Relaxed structures from a DFT study of SiH3N(CH3)2 adsorbed on Si-terminated MnP-type RhSi(011) (axes b < a < c) precovered with 3.8 N(CH3)2 per nm²

They can include metastable forms and reference structures, such as a clean host or a free molecule. Learned potentials proposed many of the starting structures, and made any amorphous part.

A slab (C14H45N7Rh48Si49), relaxed in rev-vdW-DF2 with the first 48 atoms held:
163
Lattice="13.2151 0 0 -5.5688 11.9845 0 0 0 27.5" pbc="T T F"
Si 12.645 1.027 6
Si 5.431 1.414 6
Si 7.949 4.023 6
Si 0.735 4.41 6
Si 3.253 7.019 6
Si 9.255 7.406 6
Si -1.443 10.016 6
Si 4.559 10.403 6
Rh 10.353 0.718 6.726
Rh 1.421 2.201 6.726
Rh 5.657 3.714 6.726
Rh 9.94 5.197 6.726
Rh 0.961 6.71 6.726
Rh 5.244 8.194 6.726
Rh -3.735 9.707 6.726
Rh 0.548 11.19 6.726
Rh 3.475 0.243 6.992
Rh 7.711 1.756 6.992
Rh -1.221 3.239 6.992
Rh 3.015 4.752 6.992
Rh 7.298 6.235 6.992
Rh -1.681 7.748 6.992
Rh 2.602 9.231 6.992
Rh 6.838 10.744 6.992
Si 3.701 2.543 7.718
Si 9.702 2.93 7.718
Si -0.995 5.539 7.718
Si 5.006 5.926 7.718
Si 7.524 8.535 7.718
Si 0.31 8.922 7.718
Si 2.828 11.531 7.718
Si -4.386 11.918 7.718
Si 0.161 2.173 8.795
Si 6.162 2.559 8.795
Si 8.68 5.169 8.795
Si 1.466 5.556 8.795
Si 3.984 8.165 8.795
Si -3.23 8.552 8.795
Si -0.712 11.161 8.795
Si 5.289 11.548 8.795
Rh 6.848 0.35 9.521
Rh 11.084 1.863 9.521
Rh 2.152 3.346 9.521
Rh 6.388 4.859 9.521
Rh -2.544 6.343 9.521
Rh 1.692 7.856 9.521
Rh 5.975 9.339 9.521
Rh -3.004 10.852 9.521
Rh 4.235 1.387 9.713
Rh -0.459 4.395 9.708
Rh 3.737 5.924 9.704
Rh 8.042 7.381 9.714
Rh -0.957 8.924 9.726
Rh 3.366 10.388 9.719
Rh 7.561 11.918 9.715
Rh 8.454 2.947 9.763
Si 4.415 3.711 10.45
Si 9.096 0.711 10.499
Si 1.949 1.072 10.487
Si 10.452 4.082 10.463
Si -0.259 6.718 10.464
Si 5.742 7.082 10.472
Si 8.235 9.712 10.465
Si 1.081 10.066 10.47
Si 9.431 6.413 11.618
Si 5.648 0.393 11.712
Si 11.652 0.75 11.698
Si 0.95 3.372 11.696
Si 6.941 3.744 11.68
Si 2.261 6.792 11.714
Si 4.77 9.377 11.743
Si -2.462 9.792 11.711
Rh 3.296 0.161 12.229
Rh -1.414 3.136 12.16
Rh 3.006 4.546 12.163
Rh 7.144 6.075 12.196
Rh -1.69 7.539 12.215
Rh 2.424 9.136 12.216
Rh 6.827 10.523 12.215
Rh 7.7 1.549 12.274
Rh 0.673 1.099 12.431
Rh 4.988 2.594 12.4
Rh 0.321 5.573 12.403
Rh 4.516 7.087 12.445
Rh 8.809 8.56 12.388
Rh -0.207 10.089 12.402
Rh 4.104 11.568 12.47
Rh 9.188 4.111 12.71
Si -1.945 5.311 12.96
Si 9.943 1.861 13.216
Si 2.707 2.312 13.271
Si 5.16 4.883 13.312
Si 0.519 7.936 13.282
Si 6.551 8.253 13.275
Si -4.183 10.895 13.279
Si 1.804 11.268 13.299
H 7.981 5.205 13.498
H 2.209 4.67 14.715
H 5.341 0.719 14.766
H -1.936 9.964 14.827
H -0.945 2.805 14.881
H 6.195 2.788 14.929
N 2.389 2.6 14.965
Si 9.512 3.84 15.009
N 5.351 4.701 15.04
H 2.724 7.615 14.996
N 0.627 7.666 15.012
N 6.487 8.308 15.024
N -3.953 10.555 14.988
N 1.385 11.366 15.001
N 10.279 2.109 15.116
H 4.894 9.654 15.078
H -1.45 7.428 15.241
H 12.124 1.088 15.333
C 1.945 3.887 15.444
H 7.267 10.997 15.434
H 2.576 0.603 15.544
C 11.709 2.094 15.505
H 4.621 6.605 15.46
H 8.509 7.836 15.475
H 2.76 9.879 15.537
C 5.883 0.18 15.556
H 8.471 1.145 15.647
C 5.653 3.423 15.646
H 0.845 3.921 15.595
H 7.396 6.453 15.562
C -2.731 10.056 15.583
H 10.545 4.672 15.727
C 1.885 7.36 15.662
H 9.942 0.157 15.843
C -0.522 7.29 15.814
C 7.484 7.536 15.762
C 5.47 9.019 15.77
H 1.949 6.289 15.909
C 9.52 1.168 15.967
C 2.343 1.579 15.983
H 4.739 2.886 15.962
H 8.382 3.746 15.982
C 4.879 5.682 15.989
H -2.895 9.062 16.041
C 1.985 10.507 15.993
C 8.205 10.752 15.952
H -0.468 6.227 16.128
H -0.407 11.519 16.089
H 6.268 0.914 16.292
H 4.757 8.349 16.288
H 1.34 1.53 16.449
H 2.417 4.119 16.416
H 1.221 9.85 16.447
H -2.375 10.727 16.39
H 6.293 3.565 16.537
H 3.983 5.33 16.532
H 5.907 9.675 16.545
H 11.804 2.366 16.569
H 2.004 7.917 16.61
H 8.048 9.842 16.554
H 5.649 5.909 16.75
H -0.58 7.908 16.731
H -4.77 11.567 16.662
H 3.065 1.793 16.797
H 7.366 7.698 16.844
H 2.444 11.096 16.815
H 9.591 1.475 17.023

A slab (C14H45N7Rh48Si49), relaxed in rev-vdW-DF2 with the first 48 atoms held:
163
Lattice="13.2151 0 0 -5.5688 11.9845 0 0 0 27.5" pbc="T T F"
Si 12.645 1.027 6
Si 5.431 1.414 6
Si 7.949 4.023 6
Si 0.735 4.41 6
Si 3.253 7.019 6
Si 9.255 7.406 6
Si -1.443 10.016 6
Si 4.559 10.403 6
Rh 10.353 0.718 6.726
Rh 1.421 2.201 6.726
Rh 5.657 3.714 6.726
Rh 9.94 5.197 6.726
Rh 0.961 6.71 6.726
Rh 5.244 8.194 6.726
Rh -3.735 9.707 6.726
Rh 0.548 11.19 6.726
Rh 3.475 0.243 6.992
Rh 7.711 1.756 6.992
Rh -1.221 3.239 6.992
Rh 3.015 4.752 6.992
Rh 7.298 6.235 6.992
Rh -1.681 7.748 6.992
Rh 2.602 9.231 6.992
Rh 6.838 10.744 6.992
Si 3.701 2.543 7.718
Si 9.702 2.93 7.718
Si -0.995 5.539 7.718
Si 5.006 5.926 7.718
Si 7.524 8.535 7.718
Si 0.31 8.922 7.718
Si 2.828 11.531 7.718
Si -4.386 11.918 7.718
Si 0.161 2.173 8.795
Si 6.162 2.559 8.795
Si 8.68 5.169 8.795
Si 1.466 5.556 8.795
Si 3.984 8.165 8.795
Si -3.23 8.552 8.795
Si -0.712 11.161 8.795
Si 5.289 11.548 8.795
Rh 6.848 0.35 9.521
Rh 11.084 1.863 9.521
Rh 2.152 3.346 9.521
Rh 6.388 4.859 9.521
Rh -2.544 6.343 9.521
Rh 1.692 7.856 9.521
Rh 5.975 9.339 9.521
Rh -3.004 10.852 9.521
Rh 4.235 1.387 9.713
Rh -0.459 4.395 9.709
Rh 3.737 5.925 9.704
Rh 8.042 7.381 9.714
Rh -0.957 8.924 9.726
Rh 3.366 10.388 9.72
Rh 7.561 11.918 9.714
Rh 8.454 2.948 9.763
Si 4.415 3.711 10.45
Si 9.095 0.711 10.499
Si 1.949 1.071 10.487
Si 10.452 4.082 10.463
Si -0.259 6.719 10.464
Si 5.742 7.083 10.472
Si 8.235 9.712 10.465
Si 1.081 10.066 10.471
Si 9.43 6.414 11.618
Si 5.647 0.395 11.712
Si 11.652 0.752 11.698
Si 0.949 3.375 11.695
Si 6.941 3.745 11.68
Si 2.26 6.794 11.715
Si 4.769 9.379 11.742
Si -2.463 9.794 11.713
Rh 3.296 0.163 12.23
Rh -1.414 3.138 12.16
Rh 3.006 4.548 12.161
Rh 7.143 6.077 12.197
Rh -1.692 7.541 12.214
Rh 2.423 9.137 12.218
Rh 6.826 10.525 12.213
Rh 7.699 1.55 12.276
Rh 0.672 1.101 12.43
Rh 4.987 2.596 12.401
Rh 0.32 5.575 12.404
Rh 4.516 7.089 12.445
Rh 8.808 8.562 12.39
Rh -0.208 10.091 12.403
Rh 4.104 11.57 12.47
Rh 9.187 4.113 12.71
Si -1.946 5.313 12.961
Si 9.943 1.863 13.217
Si 2.706 2.315 13.269
Si 5.16 4.885 13.313
Si 0.517 7.938 13.284
Si 6.549 8.256 13.275
Si -4.186 10.898 13.28
Si 1.803 11.27 13.298
H 7.981 5.206 13.499
H 2.275 4.69 14.715
H 5.344 0.724 14.769
H -1.944 9.981 14.84
H -0.952 2.825 14.886
H 6.176 2.788 14.936
N 2.387 2.615 14.96
Si 9.5 3.839 15.01
N 5.344 4.705 15.042
H 2.705 7.573 15.014
N 0.61 7.669 15.015
N 6.481 8.318 15.023
N -3.963 10.568 14.991
N 1.383 11.365 15.001
N 10.277 2.113 15.117
H 4.886 9.661 15.069
H -1.472 7.464 15.225
H 12.13 1.106 15.335
C 1.964 3.912 15.43
H 7.254 11.005 15.426
H 2.525 0.617 15.545
C 11.708 2.109 15.508
H 0.861 3.978 15.542
H 4.629 6.616 15.455
H 8.504 7.859 15.486
H 2.745 9.863 15.529
C 5.887 0.186 15.558
H 8.477 1.135 15.646
H 7.4 6.468 15.565
C -2.741 10.08 15.594
C 5.639 3.428 15.652
H 10.524 4.676 15.734
C 1.857 7.35 15.679
H 9.954 0.158 15.844
C -0.552 7.317 15.808
C 7.48 7.552 15.766
C 5.46 9.028 15.765
H 1.895 6.283 15.95
C 9.525 1.166 15.967
C 2.306 1.597 15.98
H 4.723 2.896 15.972
H 8.366 3.735 15.977
C 4.879 5.693 15.988
C 1.981 10.501 15.99
C 8.19 10.766 15.95
H -0.516 6.256 16.131
H -2.903 9.092 16.064
H -0.403 11.528 16.096
H 6.277 0.92 16.291
H 4.746 8.359 16.281
H 1.296 1.569 16.433
H 2.41 4.124 16.419
H -2.387 10.763 16.393
H 6.282 3.569 16.541
H 3.98 5.35 16.532
H 5.894 9.687 16.54
H 1.213 9.855 16.451
H 11.799 2.38 16.573
H 1.982 7.923 16.617
H 8.034 9.86 16.556
H 5.65 5.916 16.748
H -0.609 7.943 16.721
H -4.79 11.586 16.656
H 3.022 1.799 16.802
H 7.354 7.712 16.848
H 2.454 11.085 16.807
H 9.592 1.473 17.023

A slab (C14H45N7Rh48Si49), relaxed in rev-vdW-DF2 with the first 48 atoms held:
163
Lattice="13.2151 0 0 -5.5688 11.9845 0 0 0 27.5" pbc="T T F"
Si 12.645 1.027 6
Si 5.431 1.414 6
Si 7.949 4.023 6
Si 0.735 4.41 6
Si 3.253 7.019 6
Si 9.255 7.406 6
Si -1.443 10.016 6
Si 4.559 10.403 6
Rh 10.353 0.718 6.726
Rh 1.421 2.201 6.726
Rh 5.657 3.714 6.726
Rh 9.94 5.197 6.726
Rh 0.961 6.71 6.726
Rh 5.244 8.194 6.726
Rh -3.735 9.707 6.726
Rh 0.548 11.19 6.726
Rh 3.475 0.243 6.992
Rh 7.711 1.756 6.992
Rh -1.221 3.239 6.992
Rh 3.015 4.752 6.992
Rh 7.298 6.235 6.992
Rh -1.681 7.748 6.992
Rh 2.602 9.231 6.992
Rh 6.838 10.744 6.992
Si 3.701 2.543 7.718
Si 9.702 2.93 7.718
Si -0.995 5.539 7.718
Si 5.006 5.926 7.718
Si 7.524 8.535 7.718
Si 0.31 8.922 7.718
Si 2.828 11.531 7.718
Si -4.386 11.918 7.718
Si 0.161 2.173 8.795
Si 6.162 2.559 8.795
Si 8.68 5.169 8.795
Si 1.466 5.556 8.795
Si 3.984 8.165 8.795
Si -3.23 8.552 8.795
Si -0.712 11.161 8.795
Si 5.289 11.548 8.795
Rh 6.848 0.35 9.521
Rh 11.084 1.863 9.521
Rh 2.152 3.346 9.521
Rh 6.388 4.859 9.521
Rh -2.544 6.343 9.521
Rh 1.692 7.856 9.521
Rh 5.975 9.339 9.521
Rh -3.004 10.852 9.521
Rh 4.238 1.396 9.718
Rh 8.435 2.927 9.72
Rh -0.459 4.389 9.71
Rh 3.739 5.927 9.715
Rh 8.053 7.385 9.71
Rh -0.958 8.928 9.713
Rh 3.367 10.386 9.719
Rh 7.564 11.922 9.716
Si -0.263 6.721 10.444
Si 9.105 0.715 10.485
Si 1.948 1.072 10.485
Si 4.418 3.715 10.481
Si 10.455 4.063 10.452
Si 5.758 7.075 10.475
Si 8.23 9.714 10.464
Si 1.08 10.068 10.47
Si 5.656 0.414 11.716
Si 11.665 0.782 11.705
Si 0.982 3.39 11.708
Si 6.955 3.807 11.727
Si 9.419 6.436 11.66
Si 2.262 6.811 11.719
Si 4.779 9.416 11.735
Si -2.453 9.809 11.7
Rh 3.317 0.177 12.216
Rh 7.708 1.576 12.241
Rh -1.373 3.136 12.191
Rh 3.03 4.58 12.212
Rh 7.123 6.162 12.196
Rh -1.688 7.552 12.185
Rh 2.43 9.158 12.222
Rh 6.841 10.558 12.216
Rh 4.999 2.609 12.441
Rh 0.319 5.581 12.381
Rh 4.518 7.136 12.438
Rh 8.813 8.603 12.404
Rh -0.202 10.102 12.401
Rh 0.706 1.121 12.453
Rh 9.226 4.135 12.462
Rh 4.114 11.607 12.469
Si -1.964 5.319 12.943
Si 9.926 1.939 13.195
Si 2.717 2.319 13.305
Si 5.217 4.936 13.301
Si 0.502 7.935 13.26
Si 6.545 8.298 13.293
Si -4.169 10.901 13.303
Si 1.812 11.282 13.278
H 5.875 1.18 14.726
H 0.481 3.304 14.742
H -2.618 8.944 14.67
H 12.378 1.495 14.812
H 7.032 3.428 14.892
H 2.727 7.597 14.896
H 11.354 0.059 15.023
N 2.462 2.681 15.004
N 5.544 4.894 15.023
N 0.639 7.559 14.97
N 6.434 8.48 15.032
H 4.643 9.571 14.986
N -3.728 10.696 14.989
N 1.351 11.372 14.972
N 10.333 1.909 15.19
H 4.442 6.64 15.343
H -1.42 7.245 15.259
H 8.319 7.588 15.297
C 11.55 1.074 15.4
C -2.753 9.722 15.435
H 9.014 0.289 15.5
C 6.01 0.387 15.478
H 4.48 2.437 15.483
C 1.227 3.199 15.542
H -1.331 4.134 15.46
C 1.922 7.215 15.542
H 2.444 9.679 15.518
H 0.955 0.52 15.557
C 6.57 4.089 15.641
H 9.435 4.424 15.588
H 2.047 6.118 15.616
H -1.764 10.189 15.621
C 5.408 9.242 15.706
H -0.556 11.945 15.703
H 8.29 1.886 15.775
C -0.476 7.195 15.819
C 9.196 1.284 15.921
Si 10.599 3.567 15.912
C 4.925 5.843 15.92
C 7.553 8.127 15.879
C 3.52 2.593 15.983
H 1.383 4.197 15.999
C 1.73 10.386 15.955
C -4.107 11.644 16.01
H 7.361 4.733 16.073
H -0.36 6.163 16.206
H 5.833 10.141 16.198
H 0.814 2.544 16.337
H 8.019 9.028 16.314
H 0.858 9.814 16.324
H 6.394 0.844 16.413
H -3.073 9.234 16.376
H 11.808 1.038 16.472
H 6.168 3.465 16.466
H 4.909 8.645 16.497
H 2.349 0.036 16.553
H 3.585 3.523 16.574
H 4.163 5.372 16.573
H 5.678 6.305 16.579
H 2.045 7.643 16.556
H 3.355 1.763 16.7
H 7.238 7.477 16.719
H -0.551 7.871 16.695
H 2.209 10.869 16.833
H -4.783 11.188 16.764
H 9.428 1.209 16.995
H 10.658 3.277 17.38

A slab (C14H45N7Rh48Si49), relaxed in rev-vdW-DF2 with the first 48 atoms held:
163
Lattice="13.2151 0 0 -5.5688 11.9845 0 0 0 27.5" pbc="T T F"
Si 12.645 1.027 6
Si 5.431 1.414 6
Si 7.949 4.023 6
Si 0.735 4.41 6
Si 3.253 7.019 6
Si 9.255 7.406 6
Si -1.443 10.016 6
Si 4.559 10.403 6
Rh 10.353 0.718 6.726
Rh 1.421 2.201 6.726
Rh 5.657 3.714 6.726
Rh 9.94 5.197 6.726
Rh 0.961 6.71 6.726
Rh 5.244 8.194 6.726
Rh -3.735 9.707 6.726
Rh 0.548 11.19 6.726
Rh 3.475 0.243 6.992
Rh 7.711 1.756 6.992
Rh -1.221 3.239 6.992
Rh 3.015 4.752 6.992
Rh 7.298 6.235 6.992
Rh -1.681 7.748 6.992
Rh 2.602 9.231 6.992
Rh 6.838 10.744 6.992
Si 3.701 2.543 7.718
Si 9.702 2.93 7.718
Si -0.995 5.539 7.718
Si 5.006 5.926 7.718
Si 7.524 8.535 7.718
Si 0.31 8.922 7.718
Si 2.828 11.531 7.718
Si -4.386 11.918 7.718
Si 0.161 2.173 8.795
Si 6.162 2.559 8.795
Si 8.68 5.169 8.795
Si 1.466 5.556 8.795
Si 3.984 8.165 8.795
Si -3.23 8.552 8.795
Si -0.712 11.161 8.795
Si 5.289 11.548 8.795
Rh 6.848 0.35 9.521
Rh 11.084 1.863 9.521
Rh 2.152 3.346 9.521
Rh 6.388 4.859 9.521
Rh -2.544 6.343 9.521
Rh 1.692 7.856 9.521
Rh 5.975 9.339 9.521
Rh -3.004 10.852 9.521
Rh 4.23 1.391 9.718
Rh 8.431 2.931 9.722
Rh -0.456 4.393 9.714
Rh 3.736 5.926 9.714
Rh 8.06 7.382 9.719
Rh -0.959 8.911 9.722
Rh 3.365 10.386 9.712
Rh 7.564 11.925 9.707
Si 9.124 0.727 10.479
Si 1.935 1.093 10.48
Si 4.41 3.721 10.467
Si 10.47 4.073 10.462
Si -0.288 6.7 10.495
Si 5.772 7.056 10.474
Si 8.253 9.698 10.45
Si 1.056 10.066 10.454
Si 5.61 0.437 11.672
Si 11.645 0.838 11.71
Si 0.951 3.428 11.709
Si 6.943 3.811 11.715
Si 9.48 6.424 11.721
Si 2.264 6.772 11.687
Si 4.784 9.405 11.694
Si -2.382 9.768 11.689
Rh 3.292 0.159 12.22
Rh 7.716 1.568 12.227
Rh -1.391 3.182 12.207
Rh 3.014 4.562 12.215
Rh 7.133 6.166 12.22
Rh -1.667 7.563 12.247
Rh 2.46 9.136 12.16
Rh 6.834 10.581 12.156
Rh 0.682 1.152 12.442
Rh 4.988 2.61 12.411
Rh 9.21 4.136 12.402
Rh 4.528 7.115 12.432
Rh 8.813 8.611 12.446
Rh 4.143 11.599 12.436
Rh 0.296 5.618 12.473
Rh -0.144 10.116 12.467
Si -4.186 10.93 13.035
Si 1.856 11.309 13.016
Si 9.927 1.975 13.294
Si 2.717 2.338 13.275
Si 5.202 4.912 13.328
Si -2.012 5.286 13.319
Si 0.566 7.912 13.304
Si 6.516 8.315 13.261
H 5.469 2.54 14.841
H 8.823 5.003 14.84
H 2.277 6.135 14.763
H 4.216 9.091 14.781
H -1.11 2.573 14.948
H 1.371 4.195 14.943
N 1.259 7.97 14.919
N 6.288 8.757 14.938
N 10.147 1.813 15.017
N 2.389 2.362 14.99
N 5.504 4.645 15.026
N -2.352 5.503 15.017
H 3.201 0.455 15.28
H 0.621 9.942 15.278
H 8.221 1.045 15.379
H -0.396 6.106 15.448
H 8.327 8.511 15.371
H 5.626 6.681 15.54
C 2.056 6.911 15.508
C 5.055 9.316 15.457
H -1.525 10.288 15.528
C 5.68 3.321 15.592
C 9.567 5.253 15.616
H 5.122 10.419 15.558
C 11.421 2.082 15.658
C 1.799 3.492 15.674
H -2.394 8.746 15.658
C 7.423 8.961 15.809
C 1.082 9.097 15.812
C 2.713 1.252 15.859
C 9.156 1.256 15.918
H 6.722 3.177 15.942
H 3.016 7.318 15.875
H -3.27 10.285 15.873
H 11.9 1.142 16.004
C 5.689 5.693 16.01
C -1.332 5.881 15.974
H 7.624 10.041 15.975
C -2.314 9.763 16.084
H 9.207 6.154 16.153
H 2.057 9.436 16.214
H 1.804 0.835 16.338
H 0.987 3.154 16.346
H 2.543 4.038 16.289
H 9.606 4.418 16.343
H 9.512 0.316 16.384
H 1.544 6.444 16.373
H 11.29 2.739 16.54
H 5.006 3.168 16.457
H 6.68 5.607 16.499
H 4.829 8.897 16.458
H -1.627 6.779 16.55
H 3.401 1.567 16.667
H 8.929 1.968 16.737
H -1.139 5.065 16.699
H 0.431 8.833 16.667
H 4.921 5.621 16.807
H 7.245 8.493 16.797
H -0.085 11.469 17.312
N -2.003 9.707 17.505
H -3.154 7.977 17.872
C -2.999 8.988 18.287
H -3.985 9.498 18.299
Si -1.091 10.953 18.286
H 3.661 0.134 18.774
H -2.662 8.876 19.328
H -0.426 10.359 19.485

A slab (C12H36N6Rh48Si48), relaxed in rev-vdW-DF2 with the first 48 atoms held:
150
Lattice="13.2151 0 0 -5.5688 11.9845 0 0 0 27.5" pbc="T T F"
Si 12.645 1.027 6
Si 5.431 1.414 6
Si 7.949 4.023 6
Si 0.735 4.41 6
Si 3.253 7.019 6
Si 9.255 7.406 6
Si -1.443 10.016 6
Si 4.559 10.403 6
Rh 10.353 0.718 6.726
Rh 1.421 2.201 6.726
Rh 5.657 3.714 6.726
Rh 9.94 5.197 6.726
Rh 0.961 6.71 6.726
Rh 5.244 8.194 6.726
Rh -3.735 9.707 6.726
Rh 0.548 11.19 6.726
Rh 3.475 0.243 6.992
Rh 7.711 1.756 6.992
Rh -1.221 3.239 6.992
Rh 3.015 4.752 6.992
Rh 7.298 6.235 6.992
Rh -1.681 7.748 6.992
Rh 2.602 9.231 6.992
Rh 6.838 10.744 6.992
Si 3.701 2.543 7.718
Si 9.702 2.93 7.718
Si -0.995 5.539 7.718
Si 5.006 5.926 7.718
Si 7.524 8.535 7.718
Si 0.31 8.922 7.718
Si 2.828 11.531 7.718
Si -4.386 11.918 7.718
Si 0.161 2.173 8.795
Si 6.162 2.559 8.795
Si 8.68 5.169 8.795
Si 1.466 5.556 8.795
Si 3.984 8.165 8.795
Si -3.23 8.552 8.795
Si -0.712 11.161 8.795
Si 5.289 11.548 8.795
Rh 6.848 0.35 9.521
Rh 11.084 1.863 9.521
Rh 2.152 3.346 9.521
Rh 6.388 4.859 9.521
Rh -2.544 6.343 9.521
Rh 1.692 7.856 9.521
Rh 5.975 9.339 9.521
Rh -3.004 10.852 9.521
Rh 4.23 1.391 9.719
Rh 8.43 2.93 9.72
Rh -0.457 4.39 9.712
Rh 3.737 5.927 9.715
Rh 8.058 7.38 9.718
Rh -0.958 8.911 9.718
Rh 3.366 10.385 9.71
Rh 7.562 11.924 9.704
Si 8.249 9.7 10.44
Si 1.063 10.065 10.449
Si 9.123 0.725 10.479
Si 1.932 1.095 10.481
Si 4.407 3.721 10.466
Si 10.472 4.071 10.457
Si -0.278 6.695 10.49
Si 5.763 7.059 10.48
Si 5.614 0.441 11.672
Si 11.649 0.836 11.708
Si 0.952 3.425 11.717
Si 6.94 3.804 11.709
Si 9.476 6.411 11.715
Si 2.261 6.779 11.717
Si 4.784 9.403 11.709
Si -2.385 9.77 11.678
Rh 3.291 0.164 12.221
Rh 7.716 1.563 12.231
Rh -1.392 3.181 12.205
Rh 3.009 4.562 12.214
Rh 7.131 6.162 12.213
Rh -1.673 7.559 12.22
Rh 2.455 9.137 12.169
Rh 6.836 10.578 12.152
Rh 0.686 1.153 12.447
Rh 4.988 2.613 12.413
Rh 9.207 4.128 12.392
Rh 8.821 8.605 12.422
Rh -0.154 10.123 12.443
Rh 4.145 11.598 12.435
Rh 0.289 5.613 12.477
Rh 4.531 7.123 12.454
Si -4.185 10.927 13.027
Si 1.855 11.3 13.026
Si 9.932 1.97 13.292
Si 2.724 2.333 13.297
Si 5.192 4.91 13.321
Si -2.019 5.285 13.324
Si 0.528 7.92 13.289
Si 6.54 8.306 13.269
H 5.88 2.615 14.825
H 8.795 4.861 14.774
H -1.089 2.558 14.94
H 2.426 6.562 14.939
H 4.399 9.249 14.903
N 10.163 1.806 15.014
N 2.494 2.397 15.024
H 2.035 4.438 14.978
N 5.511 4.682 15.02
N -2.412 5.472 15.012
N 0.919 8.027 14.989
N 6.44 8.739 14.961
H 2.885 0.353 15.325
H 8.484 8.344 15.277
H -0.418 9.632 15.257
H 8.236 1.048 15.38
H -0.508 6.182 15.532
H 5.245 6.707 15.502
C 5.282 9.39 15.545
C 5.826 3.393 15.605
C 9.499 5.166 15.569
C 1.952 7.255 15.649
C 11.438 2.077 15.653
C 2.086 3.611 15.7
C 7.646 8.884 15.748
H 5.448 10.48 15.66
C 0.404 9.122 15.785
C 2.558 1.236 15.892
C 9.175 1.247 15.916
H 7.95 9.95 15.85
H 11.911 1.139 16.01
C 5.449 5.75 15.997
C -1.465 5.933 16.007
H 1.189 9.877 16.001
H 6.807 3.43 16.12
H 9.073 6.056 16.073
H 2.74 7.918 16.053
H 1.086 3.493 16.164
H 5.064 3.088 16.348
H 9.557 4.349 16.314
H 9.528 0.3 16.37
H 1.573 1.017 16.35
H 11.309 2.744 16.527
H 2.799 3.887 16.503
H 6.407 5.845 16.546
H 1.543 6.669 16.498
H -1.84 6.839 16.524
H 5.064 8.972 16.548
H 3.281 1.404 16.714
H 8.959 1.952 16.743
H 4.653 5.557 16.744
H -1.29 5.156 16.778
H 7.495 8.475 16.765
H 0.014 8.751 16.753
